Simulation summary

formula & system & functional & remark & log10 uptake-rate ratio, Ru(0001) over SiO$_2$, at 150 °C (lower bound) & log10 uptake-rate ratio, Ru(0001) over SiO$_2$, at 250 °C (lower bound) & log10 uptake-rate ratio, Ru(0001) over SiO$_2$, at 350 °C (lower bound) & upper estimate of log10 of the uptake rate on Ru(0001) relative to SiO$_2$ at 150 °C & upper estimate of log10 of the uptake rate on Ru(0001) relative to SiO$_2$ at 250 °C & upper estimate of log10 of the uptake rate on Ru(0001) relative to SiO$_2$ at 350 °C \\
\hline
clean ruthenium (0001) versus OH-terminated amorphous SiO$_2$ (4.1 OH/nm²) & initial uptake of RuO4 after the inhibitor 3-hexyne (100 Pa; a full layer wherever it stays), precursor pressure at the surface 10 Pa & transition-state theory on optB88-vdW//r²SCAN+rVV10 (no better than guessing on published processes) & r2SCAN+rVV10 missed its lab check on sticking probabilities; first steps on ideal surfaces, not a film's selectivity; one patch of a glass that a learned potential made; the limits are for a further step that takes 1 s or no time; the slab has a lower form; this approach missed its lab check on selectivity; uptake on Ru(0001) is rough & 10.1 & 9.0 & 8.2 & 22.2 & 21.1 & 20.3 \\